Simulation summary

Crystal & Symmetry & Case & Theory & Remark & Result \\
\hline
CdI2-type HfSe$_2$ & - & - & LDA & - & volume 23.3 A^3/atom \\
SnTiBa$_2$O$_6$ & #225 & - & LDA & - & low-frequency dielectric constant 27.1 \\
ordered TiGe$_{0.25}$Si$_{1.75}$ & #5 & - & PBE & - & N(E) within ~0.4 eV of E$_F$ 0.369 states/eV per atom \\
SnTi$_2$ZrTe$_8$ & #10 & 2D slab, layer count 1 & r2SCAN & - & calculated E$_g$ 0.00 eV \\
ordered SnS$_{1.25}$Se$_{0.75}$ & #160 & - & PET-OMat-S (machine-learned potential) & - & compression modulus 36 GPa \\
MgHgI4 & P21/m & sheet, 1 layer & PBEsol+D3(BJ) & - & EA 4.21 eV \\
Nb3Al5 & Pmmm & neutral Al vacancy (site 2 of 4), 32-atom cell & PBEsol & - & N(E) within ~0.4 eV of E$_F$ 0.501 states/eV per atom \\
AlIn$_2$N$_3$ & #36 & - & LDA & - & calculated E$_g$ 0.99 eV \\
Ta$_3$S$_2$O$_2$ & #6 & - & rSCAN & - & calculated E$_g$ 0.00 eV \\
TiNbGe4 & F222 & - & PET-OMAD-S (machine-learned potential) & without LO-TO splitting & highest optical phonon frequency at Γ 295 cm^-1 \\
AlCu$_4$ & #166 & (10$\bar{1}$1) surface plane, slab thickness = 6.8 Å & EAM (force field) & - & surface formation energy 1.35 J m-2 \\
Li2O & Fm-3m & (110) surface, 11.5 Å film & PW91 & - & ionization potential (IP) 4.88 eV \\
NbPS & Immm & (001) surface, 12.0 Å film & LDA & - & N(E) within ~0.2 eV of E$_F$ 0.328 states/eV per atom \\
GeSb$_2$SeTe$_3$ & - & 2D slab & WC & doubtful & ionization potential (IP) 4.90 eV \\
MgCuAl2 & Cmcm & (001) surface, 10.7 Å film & PBE+D3(BJ) & doubtful: it includes the strain energy of another functional's geometry & surface formation energy 1.84 J m-2 \\
FePTe$_3$ & - & neutral phosphorus-on-tellurium antisite defect in a sheet, supercell of 30 atoms & PBE & - & work function 4.43 eV \\
stannite-type CoCu$_2$SiS$_4$ & - & neutral silicon-on-copper antisite defect, supercell of 32 atoms & LDA & not the ground state & N(E) within ~0.4 eV of E$_F$ 0.453 states/eV per atom; spin polarisation of the electronic states near the Fermi level -91.00 %; total magnetization of the cell 8.992 μ_B; max. atomic spin moment m$_s$ 1.851 μ_B \\
BiSbSTe$_2$ & #1 & - & LDA & - & calculated widest gap in the density of states around E$_F$ 0.224 eV; calculated energy gap between occupied and unoccupied states 0.224 eV \\
ordered Cd$_{0.5}$Mg$_{0.25}$Zn$_{0.25}$Se & #6 & - & PET-OMat-S (machine-learned potential) & - & polycrystalline shear wave velocity 1.908 km s⁻¹; Debye temperature Θ$_D$ from the average sound velocity 211.2 K \\
Sc3Al2N5 & C2/m & (100) surface, 3.5 Å film & PBE & - & calculated E$_g$ 0.90 eV \\
Cu2Al3 & P-3m1 & (10-10) surface, 10.8 Å film & PBEsol+D3(BJ) & doubtful: it includes the strain energy of another functional's geometry & surface formation energy 2.19 J m-2 \\
GaLiS$_2$ & #156 & (11$\bar{2}$0) surface plane, slab thickness = 15.2 Å & r2SCAN & - & ionization potential (IP) 6.07 eV \\
ordered Cd$_{0.5}$Zn$_{0.5}$ClBr & #8 & - & r2SCAN+D3(BJ) & - & lattice constant a 12.39 angstrom; unit-cell parameter b 3.774 angstrom; length of lattice vector c 6.560 angstrom; ρ$_{calc}$ 4.528 g/cc; average nearest-neighbor distance ⟨d$_{NN}$⟩ 2.552 angstrom; angle between the a and c axes of the conventional cell 102.3 ° \\
willemite-II Si$_3$N$_4$ & #220 & neutral silicon vacancy, supercell of 28 atoms & r2SCAN & - & total magnetization of the cell 4 μ_B \\